Simulation summary

MnSnS₃ [P2₁/m, no. 11], AFM, alternating (010) planes
functional: r2SCAN-L
largest spin moment on one atom: 3.857 μB

TiPt₂S₆ [R3̄, no. 148], under 1.5 GPa pressure
functional: r2SCAN+D3(BJ)
mean electron effective mass: 1.21 m_e

PdAuCu₃ [C2/c, no. 15], under +1.5% shear between [010] and [100]
functional: PET-MAD-S 1.6 (machine-learned potential)
energy relative to the unstrained cell: 0.526 meV/atom
shear stress: 0.870 GPa

6H-SiC, starting from P63mc structure 1
functional: r2SCAN
energy relative to the R3m structure: -0.31 meV/atom

CdGa₄Sb₄Se [R3m, no. 160], +1.6% (0001) biaxial strain
functional: GW (G0W0 from r2SCAN)
remark: doubtful: the result may have an error that comes from the set-up or the analysis
calculated smallest direct gap: 0.798 eV

Ta3MoW2C3 [P3m1]
functional: PBEsol
remark: without LO-TO splitting
highest zone-center phonon frequency: 684 cm-1

MnNiSn [P63/mmc], on the lattice of MnNiGe
functional: PBEsol
mean distance to the nearest neighbour: 2.404 Å
mean distance from the Sn site to its 11 nearest neighbours: 2.547 Å

VPdS₂ [P6̄m2, no. 187]
functional: PBEsol+DMFT
largest lasting moment of a d shell in the paramagnet: 0.313 μB
largest instantaneous moment of a d shell: 1.816 μB
mass enhancement of the quasiparticles: 1.316